{"formula": "Rb2PdF3Cl", "sg": "No. 38", "xc": "r²SCAN+SOC", "computed E_g^dir [eV]": 2.077}
{"formula": "Nb2V3Ru", "sg": "No. 65", "xc": "OFR2", "remark": "doubtful: it includes the strain energy of another functional's geometry", "formation energy from the elements [eV/atom]": -0.14}
{"formula": "Ga6PSb5", "sg": "No. 156", "case": "point defect Vac_Ga⁰ (site 6 of 6), 36-atom simulation cell", "xc": "r2SCAN meta-GGA", "computed HOMO-LUMO gap [eV]": 0.000}
{"formula": "V6PtGa", "sg": "No. 200", "case": "point defect Zn_Ga, substitution level 1/4", "xc": "HSE06 hybrid DFT", "DOS near E_F (about ±0.4 eV) [states/eV per atom]": 0.698}
{"formula": "CaAg2GeS4", "sg": "No. 23", "xc": "HSE06 hybrid DFT", "a [angstrom]": 6.813, "b-axis lattice constant [angstrom]": 7.139, "unit-cell edge length c [angstrom]": 7.358, "theoretical density [g cm⁻³]": 4.238, "mean distance to the closest neighbouring atom [angstrom]": 2.369, "shortest interatomic distance d_min [angstrom]": 2.220}
{"formula": "Sr2Rh4PdSb3", "sg": "No. 115", "case": "point defect Vac_Sr⁰, 30-atom simulation cell", "xc": "HSE06 hybrid DFT", "DOS near E_F (about ±0.4 eV) [states/eV per atom]": 0.546}
{"formula": "LiO2", "sg": "Pa-3", "case": "(001) surface, 12.0 Å film", "xc": "r²SCAN-L", "work function Φ [eV]": 5.17}
{"formula": "Mg5Sn2", "sg": "No. 72", "xc": "DFT (PBEsol)", "bulk modulus K [GPa]": 44}
{"formula": "CaMgScIn", "sg": "No. 216", "case": "point defect Li_Mg, substitution level 1/8", "xc": "HSE06 hybrid DFT", "DOS near E_F (about ±0.4 eV) [states/eV per atom]": 0.467}
{"formula": "KLuO2", "sg": "No. 194", "xc": "HISS+SOC", "effective mass of electrons [mₑ]": 0.44}
{"formula": "HfSn2GeO8", "sg": "No. 8", "case": "point defect Hf_i⁰, pure-element reservoirs, 36-atom supercell", "xc": "r²SCAN+rVV10", "remark": "doubtful: it includes the strain energy of another functional's geometry", "energy of formation [eV]": -4.47}
{"formula": "(100) CsKS surface", "sg": "No. 129", "case": "t_film = 12.6 Å", "xc": "DFT (PBEsol)", "surface energy [J/m²]": 0.25}